Computed values

1. O diffusion along the Σ7 (0001) twist grain boundary in hcp Ru: RPBE (remark: the same calculation in r2SCAN missed its lab check) Arrhenius activation energy for diffusion along [3-1-20], including any point-defect formation term 1.19 eV, Arrhenius activation energy for diffusion along [-15-40], including any point-defect formation term 1.19 eV, activation energy difference relative to bulk diffusion, along the easiest direction 0.21 eV, effective boundary activation energy with segregation, Qgb + E_seg, minus the bulk activation energy (lowest-Q direction) -0.94 eV
2. niobium diffusion in the Ir lattice: r2SCAN (remark: this method missed its lab check) activation energy for diffusion (including any defect formation energy) 4.36 eV
3. F diffusion along the Σ11 (113)[1-10] symmetric tilt grain boundary in bcc W: r2SCAN (remark: this method missed its lab check) Arrhenius activation energy for diffusion along [1-10], including any point-defect formation term 0.67 eV, Arrhenius activation energy for diffusion along [33-2], including any point-defect formation term 3.55 eV, activation energy difference relative to bulk diffusion, along the easiest direction -0.28 eV, effective boundary activation energy with segregation, Qgb + E_seg, minus the bulk activation energy (lowest-Q direction) -3.84 eV
4. diffusive transport of zinc along the Σ3[1-10](111) symmetric tilt GB in molybdenum (bcc): RPBE (remark: the same calculation in r2SCAN missed its lab check) Arrhenius activation energy for diffusion along [1-10], including any point-defect formation term 1.72 eV, Arrhenius activation energy for diffusion along [11-2], including any point-defect formation term 1.72 eV, activation energy difference relative to bulk diffusion, along the easiest direction -2.20 eV, effective boundary activation energy with segregation, Qgb + E_seg, minus the bulk activation energy (lowest-Q direction) -2.65 eV
5. Cu diffusing along the Al(111)/TiN(111) CSL interface (N termination), 13:12 lattice match, 16.1° rotation, strains of -1.7% and -1.7% in TiN: RPBE (remark: the same calculation in r2SCAN missed its lab check; an idealized interface; the clean interface may be only metastable) Arrhenius activation energy for diffusion along [-101], including any point-defect formation term 1.05 eV, Arrhenius activation energy for diffusion along [1-21], including any point-defect formation term 1.05 eV, activation energy difference relative to bulk diffusion, along the easiest direction -0.10 eV, effective boundary activation energy with segregation, Qgb + E_seg, minus the bulk activation energy (lowest-Q direction) -0.33 eV
6. Ir self-diffusion along the coincidence interface of Ir(111) with β-Si3N4(0001), 25:3 lattice match, 30° rotation, strains of 3.2% and 3.2% in Si3N4: r2SCAN (remark: this method missed its lab check; an idealized interface) Arrhenius activation energy for diffusion along [-101], including any point-defect formation term 2.73 eV, Arrhenius activation energy for diffusion along [1-21], including any point-defect formation term 2.73 eV, activation energy difference relative to bulk diffusion, along the easiest direction -1.60 eV
7. grain-boundary diffusion of O along the Σ11 (332)[1-10] symmetric tilt boundary of fcc Cu: RPBE (remark: the same calculation in r2SCAN missed its lab check) Arrhenius activation energy for diffusion along [1-10], including any point-defect formation term 0.20 eV, Arrhenius activation energy for diffusion along [11-3], including any point-defect formation term 1.06 eV, activation energy difference relative to bulk diffusion, along the easiest direction -0.27 eV, effective boundary activation energy with segregation, Qgb + E_seg, minus the bulk activation energy (lowest-Q direction) -1.10 eV
8. Ti diffusion along the Mo(110)/β-Si3N4(0001) coincidence interface, 15:2 lattice match, 19.5° rotation, strains of 3.6% and 1.5% in Si3N4: PBEsol (remark: the same calculation in r2SCAN missed its lab check; an idealized interface) Arrhenius activation energy for diffusion along [-111], including any point-defect formation term 3.97 eV, Arrhenius activation energy for diffusion along [1-12], including any point-defect formation term 3.97 eV, activation energy difference relative to bulk diffusion, along the easiest direction -0.42 eV, effective boundary activation energy with segregation, Qgb + E_seg, minus the bulk activation energy (lowest-Q direction) -1.01 eV